DFT results

According to rev-vdW-DF2, PbSiCSn [Pmm2, #25] (+1% [010] uniaxial strain) has an average volume per atom of 22.8 Å³ per atom.
At the PBEsol level, Sn<sub>3</sub>SiGe<sub>2</sub> [Imm2, #44] (+2% (001) biaxial strain) shows an average volume per atom of 28.5 Å³ per atom.